First-principles data

Task: estimate the HSE06+D3 result for SiN2O7 (space group P-1).
Answer: calculated band gap 3.4 eV

Q: What does DFT-r2SCAN give for the Hf-Zn compound HfZn₃ (space group #225)?
A: The calculated band gap is 0.0 eV.

Q: What does DFT-HSE06 give for Ca6Mg3Al (space group P21/m)?
A: The calculated band gap is 0.0 eV.

Task: estimate the r²SCAN+rVV10 result for Zn2Al2PN5 (space group Pc).
Answer: calculated band gap 3.7 eV